Simulation summary

## Cd6MgZnS6Se2 (Fmm2)
r²SCAN results
electron effective mass m*: 0.16 m0

## KBaHgSb (F-43m, no. 216)
r2SCAN+rVV10 results
electron effective mass m*: 0.21 m0